Calculations on an O atom (bonded to 3 Ga; 3.84 Å from the defect) at interstitial H (charge -1; as a hydroxyl; nearest metals Ga at 2.4 Å, Ga at 2.5 Å, Ga at 2.7 Å, Ga at 3.3 Å and Ga at 3.3 Å) in amorphous Ga2O3 with HSE06 on r2SCAN geometries (remark: such values missed their lab check; a learned potential made the glass; metals trap two of the electrons; includes a lasting rearrangement of the glass) yield a C_Q(¹⁷O) of 6.93 MHz.
With LAK on r2SCAN geometries, we obtain for an O atom (bonded to 1 In and 2 Ga; 2.74 Å from the defect) at an O vacancy (charge 0; the missing O was bonded to 2 In, 1 Ga and 1 Zn; nearest metals Zn at 1.7 Å, In at 2.1 Å, In at 2.1 Å, Ga at 2.5 Å and In at 3.3 Å) in amorphous In-Ga-Zn oxide (In:Ga:Zn = 1:2:1) (remark: such values missed their lab check; a learned potential made the glass) a C_Q(¹⁷O) of 5.32 MHz.
Calculations on an O atom (bonded to 1 In and 3 Ga at 1.92 to 2.43 Å) in amorphous In-Ga-Zn oxide (In:Ga:Zn = 2:3:1) (defect-free, quenched sample 6) with r2SCAN with semicore states (remark: such values missed their lab check; a learned potential made the glass) yield a C_Q(¹⁷O) of 2.67 MHz.
Calculations on an O atom (bonded to 3 Ga; 3.82 Å from the defect) (the higher in coupling of 2 such) at an O vacancy holding two H (charge 0; as two H on metals; the missing O was bonded to 2 Ga and 1 Zn; nearest metals Ga at 1.8 Å, Ga at 2.4 Å, Zn at 2.6 Å, Ga at 3.0 Å and Ga at 3.6 Å) in amorphous In-Ga-Zn oxide (In:Ga:Zn = 1:4:1) with HSE06 on r2SCAN geometries (remark: such values missed their lab check; a learned potential made the glass; includes a lasting rearrangement of the glass) yield a C_Q(¹⁷O) of 5.94 MHz.
Calculations on an O atom (bonded to 1 In and 3 Zn; 2.51 Å from the defect) at an O vacancy holding two H (charge 0; as two H on metals; the missing O was bonded to 2 In and 1 Zn; nearest metals Zn at 2.0 Å, In at 2.2 Å, In at 2.5 Å, Zn at 2.7 Å and In at 3.5 Å) in In-Zn-O in the amorphous phase (In:Zn at. ratio 5:1) with HSE06 on r2SCAN geometries (remark: such values missed their lab check; a learned potential made the glass; includes a lasting rearrangement of the glass) yield a C_Q(¹⁷O) of 1.18 MHz.
Calculations on an O atom (bonded to 1 In and 3 Zn; 3.49 Å from the defect) at interstitial H (charge -1; as a hydroxyl; nearest metals Zn at 2.3 Å, Zn at 2.5 Å, Zn at 2.5 Å, Zn at 2.6 Å and Ga at 2.9 Å) in amorphous In-Ga-Zn-O (In:Ga:Zn = 1:1:4) with r²SCAN (remark: such values missed their lab check; a learned potential made the glass; it may ionize in a larger cell; metals trap two of the electrons, and in HSE06 such forms are almost never as stable as charge +1; includes a lasting rearrangement of the glass) yield a C_Q(¹⁷O) of 1.96 MHz and a quadrupole asymmetry parameter η of 0.83.
Calculations on an O atom (bonded to 4 Zn; 3.06 Å from the defect) at an O vacancy (charge +2; the missing O was bonded to 4 Zn; nearest metals Zn at 2.0 Å, Zn at 2.1 Å, Zn at 2.3 Å, Zn at 2.5 Å and Zn at 3.3 Å) in In-Zn-O in the amorphous phase (In:Zn at. ratio 1:5) with LAK on r2SCAN geometries (remark: such values missed their lab check; a learned potential made the glass; includes a lasting rearrangement of the glass) yield a C_Q(¹⁷O) of 1.70 MHz.
Calculations on an O atom (bonded to 2 In, 1 Ga and 1 Zn; 3.40 Å from the defect) at an O vacancy with one H 2.0 Å away (charge -1; as H on metal; the missing O was bonded to 1 In, 1 Ga and 1 Zn; the metals nearest to the vacant site are Zn at 1.6 Å, Ga at 1.7 Å, In at 2.3 Å, Zn at 3.4 Å and In at 3.4 Å) in amorphous In-Ga-Zn-O (In:Ga:Zn = 5:1:6) with LAK on r2SCAN geometries (remark: such values missed their lab check; a learned potential made the glass; it may ionize in a larger cell; metals trap two of the electrons, and in HSE06 such forms are almost never as stable as charge +1) yield a C_Q(¹⁷O) of 2.13 MHz.
With r²SCAN, we obtain for an O atom (bonded to 3 In and 1 Zn; 3.95 Å from the defect) at interstitial H (charge +1; as a hydroxyl; nearest metals Zn at 2.6 Å, Ga at 2.8 Å, In at 2.8 Å, In at 2.8 Å and Ga at 2.9 Å) in amorphous In-Ga-Zn-O (In:Ga:Zn = 2:1:3) (remark: such values missed their lab check; a learned potential made the glass; includes a lasting rearrangement of the glass) a C_Q(¹⁷O) of 2.96 MHz and a quadrupole asymmetry parameter η of 0.59.
With r²SCAN, we obtain for an O atom (bonded to 1 In and 2 Ga; 3.30 Å from the defect) at an O vacancy with one H 2.5 Å away (charge -1; as H on metal; the missing O was bonded to 3 In; the metals nearest to the vacant site are In at 1.6 Å, In at 1.9 Å, In at 2.2 Å, Ga at 3.2 Å and In at 3.5 Å) in In-Ga-O in the amorphous phase (In:Ga at. ratio 1:1) (remark: such values missed their lab check; a learned potential made the glass; metals trap two of the electrons, and in HSE06 such forms are almost never as stable as charge +1) a C_Q(¹⁷O) of 6.21 MHz and a quadrupole asymmetry parameter η of 0.21.
With r²SCAN, we obtain for an O atom (bonded to 3 Ga; 3.60 Å from the defect) at an O vacancy holding one H (charge +1; as H on metal; the missing O was bonded to 1 In and 2 Ga; nearest metals Ga at 1.7 Å, Ga at 1.8 Å, In at 2.6 Å, Ga at 3.3 Å and In at 3.7 Å) in amorphous In-Ga oxide (In:Ga = 1:5) (remark: such values missed their lab check; a learned potential made the glass) a C_Q(¹⁷O) of 5.51 MHz and a quadrupole asymmetry parameter η of 0.59.
With HSE06 on r2SCAN geometries, we obtain for an O atom (bonded to 3 In and 1 Ga; 3.03 Å from the defect) at an O vacancy (charge +2; the missing O was bonded to 2 In and 1 Ga; nearest metals Ga at 2.1 Å, In at 2.5 Å, In at 2.7 Å, In at 3.1 Å and In at 3.2 Å) in In-Ga-O in the amorphous phase (In:Ga at. ratio 3:1) (remark: such values missed their lab check; a learned potential made the glass) a C_Q(¹⁷O) of 2.24 MHz.
Calculations on an O atom (neighbours Zn at 1.92 Å (which has 4 O), In at 2.07 Å (4 O), In at 2.12 Å (6 O), Zn at 2.16 Å (3 O); 2.67 Å from the defect) at an O vacancy with one H 2.2 Å away (charge -1; as H on metal; the missing O was bonded to 1 In, 1 Ga and 2 Zn; the metals nearest to the vacant site are Ga at 1.7 Å, Zn at 1.8 Å, Zn at 2.3 Å, In at 2.4 Å and Zn at 2.9 Å) in amorphous InGaZnO4 (cooled at 3 K/ps) with HSE06 on r2SCAN geometries (remark: such values missed their lab check; a learned potential made the glass; metals trap two of the electrons, and in HSE06 such forms are almost never as stable as charge +1) yield a C_Q(¹⁷O) of -2.95 MHz and a quadrupole asymmetry parameter η of 0.67.
Calculations on an O atom (bonded to 1 Ga and 2 Zn; 2.75 Å from the defect) at an O vacancy holding one H (charge -1; as H on metal; the missing O was bonded to 4 Zn; nearest metals Zn at 1.6 Å, Zn at 1.7 Å, Zn at 1.7 Å, Zn at 2.2 Å and Zn at 3.5 Å) in Ga-Zn-O in the amorphous phase (Ga:Zn at. ratio 1:5) with r²SCAN (remark: such values missed their lab check; a learned potential made the glass; metals trap two of the electrons, and in HSE06 such forms are almost never as stable as charge +1; the sign means little, as η is near 1) yield a C_Q(¹⁷O) of -4.88 MHz and a quadrupole asymmetry parameter η of 0.96.
Calculations on an O atom (neighbours Ga at 1.83 Å (which has 4 O), Ga at 1.87 Å (4 O), Zn at 2.04 Å (5 O); 2.43 Å from the defect) at interstitial H (charge -1; as H on metal; nearest metals Ga at 1.5 Å, Zn at 2.2 Å, Ga at 2.7 Å, Ga at 3.0 Å and Ga at 3.3 Å) in Ga-Zn-O in the amorphous phase (Ga:Zn at. ratio 5:1) with LAK on r2SCAN geometries (remark: such values missed their lab check; a learned potential made the glass; usually not the lowest form at this charge; includes a lasting rearrangement of the glass; the sign means little, as η is near 1) yield a C_Q(¹⁷O) of 5.41 MHz and a quadrupole asymmetry parameter η of 0.89.
With r²SCAN, we obtain for an O atom (bonded to 3 In and 1 Zn; 3.31 Å from the defect) at interstitial H (charge -1; as H on metal; nearest metals In at 1.9 Å, In at 2.2 Å, In at 2.7 Å, In at 2.8 Å and Ga at 2.9 Å) in amorphous In-Ga-Zn-O (In:Ga:Zn = 3:2:1) (remark: such values missed their lab check; a learned potential made the glass; usually not the lowest form at this charge) a C_Q(¹⁷O) of -1.89 MHz and a quadrupole asymmetry parameter η of 0.84.
With LAK on r2SCAN geometries, we obtain for an O atom (bonded to 4 In at 2.07 to 2.22 Å) in In-Zn-O in the amorphous phase (In:Zn at. ratio 2:1) (defect-free, melt-quenched sample 4) (remark: such values missed their lab check; a learned potential made the glass; the sign means little, as η is near 1) a C_Q(¹⁷O) of 1.22 MHz.
With LAK on r2SCAN geometries, we obtain for an O atom (bonded to 2 Ga and 2 Zn; 3.33 Å from the defect) at an O vacancy (charge +2; the missing O was bonded to 2 Ga and 1 Zn; nearest metals Zn at 2.8 Å, Ga at 2.9 Å, Ga at 3.0 Å, Zn at 3.0 Å and Ga at 3.3 Å) in Ga-Zn-O in the amorphous phase (Ga:Zn at. ratio 1:2) (remark: such values missed their lab check; a learned potential made the glass; includes a lasting rearrangement of the glass) a C_Q(¹⁷O) of -2.95 MHz.
Calculations on an O atom (bonded to 2 Ga and 1 Zn; 3.38 Å from the defect) at an O vacancy with one H 3.7 Å away (charge -1; as H on metal; the missing O was bonded to 1 Ga and 3 Zn; the metals nearest to the vacant site are Ga at 1.3 Å, Ga at 1.7 Å, Zn at 2.3 Å, Zn at 3.3 Å and Zn at 3.4 Å) in amorphous In-Ga-Zn oxide (In:Ga:Zn = 1:3:6) with HSE06 on r2SCAN geometries (remark: such values missed their lab check; a learned potential made the glass; metals trap two of the electrons, and in HSE06 such forms are almost never as stable as charge +1) yield a C_Q(¹⁷O) of 5.04 MHz.
Calculations on an O atom (bonded to 4 In; 3.74 Å from the defect) at interstitial H (charge -1; as a hydroxyl; nearest metals In at 2.5 Å, In at 2.6 Å, In at 2.7 Å, Ga at 2.8 Å and Ga at 3.1 Å) in In-Ga-O in the amorphous phase (In:Ga at. ratio 2:1) with r²SCAN (remark: such values missed their lab check; a learned potential made the glass; metals trap two of the electrons, and in HSE06 such forms are almost never as stable as charge +1; includes a lasting rearrangement of the glass) yield a C_Q(¹⁷O) of 1.62 MHz and a quadrupole asymmetry parameter η of 0.26.
Calculations on an O atom (neighbours Ga at 1.84 Å (which has 4 O), Ga at 1.84 Å (4 O), Ga at 1.87 Å (4 O); 3.92 Å from the defect) at an O vacancy holding one H (charge +1; as H on metal; the missing O was bonded to 2 Ga and 1 Zn; nearest metals Ga at 1.8 Å, Zn at 2.1 Å, Ga at 2.7 Å, Ga at 3.6 Å and Ga at 3.6 Å) in Ga-Zn-O in the amorphous phase (Ga:Zn at. ratio 2:1) with r²SCAN (remark: such values missed their lab check; a learned potential made the glass) yield a C_Q(¹⁷O) of 5.74 MHz and a quadrupole asymmetry parameter η of 0.24.
With r²SCAN, we obtain for an O atom (bonded to 3 In and 1 Ga; to 4 In and 1 Ga without the defect; 2.62 Å from the defect) at interstitial H (charge +1; as a hydroxyl; nearest metals Ga at 2.7 Å, In at 2.7 Å, In at 2.8 Å, In at 2.9 Å and In at 3.0 Å) in amorphous In-Ga-Zn-O (In:Ga:Zn = 4:1:1) (remark: such values missed their lab check; a learned potential made the glass; includes a lasting rearrangement of the glass) a C_Q(¹⁷O) of 2.49 MHz and a quadrupole asymmetry parameter η of 0.48.
Calculations on an O atom (bonded to 3 In; 3.55 Å from the defect) at an O vacancy holding two H (charge +2; as one H on metal and a hydroxyl; the missing O was bonded to 3 Ga; nearest metals Ga at 1.8 Å, Ga at 2.3 Å, Ga at 2.7 Å, Ga at 3.0 Å and Ga at 3.0 Å) in amorphous In-Ga oxide (In:Ga = 1:2) with LAK on r2SCAN geometries (remark: such values missed their lab check; a learned potential made the glass) yield a C_Q(¹⁷O) of 5.31 MHz.
With LAK on r2SCAN geometries, we obtain for an O atom (bonded to 2 In, 1 Ga and 1 Zn; 2.64 Å from the defect) at an O vacancy (charge 0; the missing O was bonded to 2 In and 2 Ga; nearest metals In at 1.9 Å, Ga at 2.1 Å, Ga at 2.2 Å, In at 2.4 Å and Zn at 2.9 Å) in amorphous In-Ga-Zn-O (In:Ga:Zn = 2:1:2) (remark: such values missed their lab check; a learned potential made the glass; it may ionize in a larger cell; the sign means little, as η is near 1) a C_Q(¹⁷O) of -1.85 MHz.
Calculations on an O atom (of a hydroxyl; neighbours Zn at 1.89 Å (which has 4 O), Zn at 1.98 Å (4 O); H at 0.970 Å; 0.97 Å from the defect) at interstitial H (charge -1; as a hydroxyl; nearest metals Zn at 2.4 Å, Zn at 2.4 Å, Zn at 2.6 Å, Zn at 2.7 Å and Zn at 3.2 Å) in Ga-Zn-O in the amorphous phase (Ga:Zn at. ratio 1:1) with r²SCAN (remark: such values missed their lab check; a learned potential made the glass; metals trap two of the electrons; includes a lasting rearrangement of the glass; the sign means little, as η is near 1) yield a C_Q(¹⁷O) of -6.24 MHz and a quadrupole asymmetry parameter η of 0.97.